Calculated properties

- gas-phase dissociative electron attachment e⁻ + Zn(acac)2 → Zn(acac)⁻ + acac, acac: acetylacetonato: r²SCAN-D4//ωB97X-D3(BJ) (remark: not checked against measurements) thermochemical threshold Eth(0 K) 2.95 eV
- gas-phase ion-pair formation e⁻ + GeMe3(CF3) → GeMe2(CF3)⁺ + CH3⁻ + e⁻: r²SCAN-D4//ωB97X-D3(BJ) (remark: not checked against measurements) thermochemical threshold Eth(0 K) 10.63 eV
- gas-phase ion-pair formation e⁻ + Mo(NtBu)H → MoH⁻ + NtBu⁺ (rearranged) + e⁻: B2GP-PLYP-D3(BJ)//ωB97X-D3(BJ) (remark: not checked against measurements; a ground state's spin is unsure; spin-contaminated) thermochemical threshold Eth(0 K) 9.92 eV
- gas-phase dissociative ionization e⁻ + Ti(OMe)3(SMe) → Ti(OMe)3⁺ + SMe + 2 e⁻: r²SCAN-D4//ωB97X-D3(BJ) (remark: not checked against measurements) thermochemical threshold Eth(0 K) 9.46 eV
- gas-phase dissociative electron attachment e⁻ + BMe2(O2CH) → BMe(O2CH) + CH3⁻: PBE0-D3(BJ)//ωB97X-D3(BJ) (remark: not checked against measurements) thermochemical threshold Eth(0 K) 3.38 eV
- the gas-phase dissociative ionization e⁻ + InCl3(CO) → InCl3 + CO⁺ + 2 e⁻: ωB97M-V//ωB97X-D3(BJ) (remark: not checked against measurements) thermochemical threshold Eth(0 K) 14.55 eV
- gas-phase dissociative ionization e⁻ + GeMe(NH2)3 → Ge(NH2)3 + CH3⁺ + 2 e⁻: PBE0-D3(BJ)//ωB97X-D3(BJ) (remark: not checked against measurements) thermochemical threshold Eth(0 K) 13.20 eV
- gas-phase electron-impact dissociative ionization RuO + e⁻ → O⁺ + Ru + 2e⁻: B2GP-PLYP-D3(BJ)//ωB97X-D3(BJ) (remark: not checked against measurements; an atom's spin-orbit lowering may be too small) thermochemical threshold Eth(0 K) 18.60 eV